DFT results

Formula & Symmetry & Case & Theory & Remark & Result \\
\hline
perovskite cell of 8 SrTiO$_3$ units with 2 of its titanium atoms replaced by tin & - & unstressed Cc phase, one quasi-random configuration, a ≤ b ≤ c in the pseudocubic frame & PBEsol & the same calculation in PBEsol on the r2SCAN+rVV10 structure missed its lab check & optical dielectric constant ε$_{opt}$ (E ∥ a) 5.42; clamped-ion permittivity along the b axis 5.54; high-frequency relative permittivity parallel to the c axis 5.54 \\
w-AlN:In with In at 8.33% of cation sites & - & relaxed lattice parameters and positions (zero stress), one Al$_{44}$In$_4$N$_{48}$ SQS, no configurational averaging & r2SCAN & - & basal-plane static dielectric constant at fixed strain 8.10; low-frequency dielectric constant for E ∥ c, clamped cell 9.50 \\
the aqueous oxidation of the Ge-H bond of Ge(GeH3)2F-H (a cluster model of germanium) by HO2⁻ & - & 3 further explicit waters, etchant at 1 mol/L, multistep oxidation & LC-ωPBE-D3(BJ)/SMD//B3LYP-D4 & this method missed its lab check; no saddle was found, so a constrained structure stands in for it & ΔG‡(TS1) vs. separated reactants (Ge–O formation, 25 °C) 16.3 kJ/mol \\
AlN (aluminium nitride) & P6$_3$mc & ordered alloy formed by replacing 1 out of every 8 Al atoms with Ca, wurtzite structure, neutral Al7CaN8 cell of symmetry Cm, in shear on (10-10) along [-12-10], other stresses relaxed & r2SCAN & the cell distorts with no load, and only one orientation of that was followed & μ$_{tot}$ per 16-atom cell (shear strain γ = 0%) 1 μB; μ$_{tot}$ per 16-atom cell (shear strain γ = 1.4%) 1 μB; μ$_{tot}$ per 16-atom cell (shear strain γ = 3.5%) 1 μB; μ$_{tot}$ per 16-atom cell (shear strain γ = 7%) 1 μB; μ$_{tot}$ per 16-atom cell (shear strain γ = 10.5%) 1 μB; μ$_{tot}$ per 16-atom cell (shear strain γ = 14%) 1 μB \\